When the gas-phase dissociation InMe(SMe)⁺ → InMe + SMe⁺ (rearranged) is calculated with ωB97M-V//ωB97X-D3(BJ) (remark: not checked against measurements), the dissociation energy at 0 K is 3.09 eV.

When the gas-phase dissociation YCl2(OtBu)⁻ → YCl2⁻ + OtBu is calculated with ωB97M-V//ωB97X-D3(BJ) (remark: not checked against measurements), the dissociation energy at 0 K is 4.60 eV.

When the gas-phase dissociation YCp2(SiH3)⁻ → YCp2 + SiH3⁻ is calculated with ωB97M-V//ωB97X-D3(BJ) (remark: not checked against measurements), the dissociation energy at 0 K is 1.98 eV.

When the gas-phase dissociation Sc(OH)(OEt)2⁺ → Sc(OH)(OEt) + OEt⁺ (rearranged) is calculated with ωB97M-V//ωB97X-D3(BJ) (remark: not checked against measurements), the dissociation energy at 0 K is 2.30 eV.

We ran ωB97M-V//ωB97X-D3(BJ) on the gas-phase dissociation VPhCl3⁺ → VCl3 + Ph⁺ (remark: not checked against measurements) and found that its dissociation energy at 0 K is 1.60 eV.

When the gas-phase dissociation of the AsH₂(NiPr₂)⁺ cation to AsH₂ plus a rearranged NiPr₂⁺ is calculated with ωB97M-V//ωB97X-D3(BJ) (remark: not checked against measurements; the ion is at best metastable), the dissociation energy at 0 K is -0.59 eV.

When the gas-phase dissociation Se(NEtMe)2⁺ → Se(NEtMe)⁺ + NEtMe is calculated with ωB97M-V//ωB97X-D3(BJ) (remark: not checked against measurements; the ion is at best metastable), the dissociation energy at 0 K is 2.24 eV.

We ran ωB97M-V//ωB97X-D3(BJ) on the gas-phase dissociation As(NHMe)3⁺ → As(NHMe)2 + NHMe⁺ (rearranged) (remark: not checked against measurements) and found that its dissociation energy at 0 K is 1.05 eV.

We ran ωB97M-V//ωB97X-D3(BJ) on the gas-phase dissociation PdCl2(cod)⁻ (rearranged) → PdCl2⁻ + cod (cod: 1,5-cyclooctadiene) (remark: not checked against measurements; far from the other functionals) and found that its dissociation energy at 0 K is 0.55 eV.

When the gas-phase dissociation CrO2(NEtMe)2⁺ → CrO(NEtMe)2 + O⁺ is calculated with ωB97M-V//ωB97X-D3(BJ) (remark: not checked against measurements; the double hybrid and the other functionals disagree; spin-contaminated), the dissociation energy at 0 K is 10.98 eV.

When the gas-phase dissociation VEt3(OH)⁺ → VEt2(OH) + C2H5⁺ is calculated with ωB97M-V//ωB97X-D3(BJ) (remark: not checked against measurements), the dissociation energy at 0 K is 3.02 eV.

When the gas-phase dissociation MnCp(CO)2(PF3)⁺ → MnCp(CO)2⁺ + PF3 is calculated with ωB97M-V//ωB97X-D3(BJ) (remark: not checked against measurements; the double hybrid and the other functionals disagree; a ground state's spin is unsure), the dissociation energy at 0 K is 0.96 eV.

When the gas-phase dissociation Cu(nacnac)(PF3)⁺ → Cu(nacnac) + PF3⁺ (nacnac: N,N'-dimethyl-2,4-pentanediiminato) is calculated with ωB97M-V//ωB97X-D3(BJ) (remark: not checked against measurements), the dissociation energy at 0 K is 5.92 eV.

When the gas-phase dissociation CoH(iPr-amd)⁻ → Co(iPr-amd) + H⁻ (iPr-amd: N,N'-diisopropylacetamidinato) is calculated with ωB97M-V//ωB97X-D3(BJ) (remark: not checked against measurements), the dissociation energy at 0 K is 2.98 eV.

We ran ωB97M-V//ωB97X-D3(BJ) on the gas-phase dissociation Co(acac)(C2H4)⁻ → Co(acac)⁻ + C2H4 (acac: acetylacetonato) (remark: not checked against measurements) and found that its dissociation energy at 0 K is 1.46 eV.

We ran ωB97M-V//ωB97X-D3(BJ) on the gas-phase dissociation MnCp(CO)2(CNMe)⁻ → MnCp(CO)(CNMe)⁻ + CO (CNMe: methyl isocyanide) (remark: not checked against measurements; the double hybrid and the other functionals disagree; spin-contaminated; the ion is at best metastable; a dipole-bound anion wouldn't show in this basis) and found that its dissociation energy at 0 K is 0.63 eV.

When the gas-phase dissociation VH(NHMe)3⁺ → V(NHMe)3 + H⁺ is calculated with ωB97M-V//ωB97X-D3(BJ) (remark: not checked against measurements; unsure, as CCSD(T) disagrees), the dissociation energy at 0 K is 9.29 eV.

When the gas-phase dissociation CoCp(CO)(NCMe)⁻ (in loosely held pieces) → CoCp(NCMe)⁻ + CO (NCMe: acetonitrile) is calculated with ωB97M-V//ωB97X-D3(BJ) (remark: not checked against measurements; the double hybrid and the other functionals disagree; the ion may have a lower form; spin-contaminated), the dissociation energy at 0 K is 0.89 eV.

When the gas-phase dissociation ScCl2(NHtBu)⁺ (rearranged) → ScCl(NHtBu) + Cl⁺ is calculated with ωB97M-V//ωB97X-D3(BJ) (remark: not checked against measurements), the dissociation energy at 0 K is 10.04 eV.

We ran ωB97M-V//ωB97X-D3(BJ) on the gas-phase dissociation Mo(CO)5(py)⁻ → Mo(CO)5⁻ + pyridine (py: pyridine) (remark: not checked against measurements) and found that its dissociation energy at 0 K is 0.25 eV.

When the gas-phase dissociation Cr(CO)5(CNMe)⁻ (in loosely held pieces) → Cr(CO)4(CNMe)⁻ + CO (CNMe: methyl isocyanide) is calculated with ωB97M-V//ωB97X-D3(BJ) (remark: not checked against measurements; the double hybrid and the other functionals disagree), the dissociation energy at 0 K is 0.71 eV.

When the gas-phase dissociation Ge(OH)(iPr-amd)⁻ (rearranged) → Ge(OH) + iPr-amd⁻ (iPr-amd: N,N'-diisopropylacetamidinato) is calculated with ωB97M-V//ωB97X-D3(BJ) (remark: not checked against measurements; the ion is at best metastable; a dipole-bound anion wouldn't show in this basis), the dissociation energy at 0 K is 1.77 eV.

When the gas-phase dissociation Y(vinyl)3⁻ → Y(vinyl)2⁻ + C2H3 is calculated with ωB97M-V//ωB97X-D3(BJ) (remark: not checked against measurements), the dissociation energy at 0 K is 3.10 eV.

We ran ωB97M-V//ωB97X-D3(BJ) on the gas-phase dissociation SnF(hmds)⁻ → Sn(hmds) + F⁻ (hmds: bis(trimethylsilyl)amido) (remark: not checked against measurements) and found that its dissociation energy at 0 K is 3.00 eV.

We ran ωB97M-V//ωB97X-D3(BJ) on the gas-phase dissociation RuH(hfac)(CO)2⁻ → RuH(hfac)(CO)⁻ + CO (hfac: hexafluoroacetylacetonato) (remark: not checked against measurements) and found that its dissociation energy at 0 K is 1.63 eV.

When the gas-phase dissociation AlMe2(iPr-amd)⁺ → AlMe(iPr-amd)⁺ + CH3 (iPr-amd: N,N'-diisopropylacetamidinato) is calculated with ωB97M-V//ωB97X-D3(BJ) (remark: not checked against measurements), the dissociation energy at 0 K is 0.92 eV.

When the gas-phase dissociation InCpCl2⁻ (rearranged) → InCpCl⁻ + Cl is calculated with ωB97M-V//ωB97X-D3(BJ) (remark: not checked against measurements), the dissociation energy at 0 K is 2.59 eV.

When the gas-phase dissociation Zr(GeH3)(NMe2)3⁺ → Zr(NMe2)3 + GeH3⁺ is calculated with ωB97M-V//ωB97X-D3(BJ) (remark: not checked against measurements), the dissociation energy at 0 K is 3.44 eV.

We ran ωB97M-V//ωB97X-D3(BJ) on the gas-phase dissociation Mo(NtBu)2(NMe2)2⁺ → Mo(NtBu)2(NMe2) + NMe2⁺ (rearranged) (remark: not checked against measurements) and found that its dissociation energy at 0 K is 1.95 eV.

We ran ωB97M-V//ωB97X-D3(BJ) on the gas-phase dissociation WCl5(NHtBu)⁺ → WCl5⁺ + NHtBu (remark: not checked against measurements; the ion is at best metastable) and found that its dissociation energy at 0 K is 2.00 eV.

We ran ωB97M-V//ωB97X-D3(BJ) on the gas-phase dissociation MgCp(NEt2)⁺ → MgCp + NEt2⁺ (rearranged) (remark: not checked against measurements) and found that its dissociation energy at 0 K is 1.44 eV.

When the gas-phase dissociation SbCl3(PMe3)⁺ (in loosely held pieces) → SbCl3 + PMe3⁺ is calculated with ωB97M-V//ωB97X-D3(BJ) (remark: not checked against measurements), the dissociation energy at 0 K is 0.64 eV.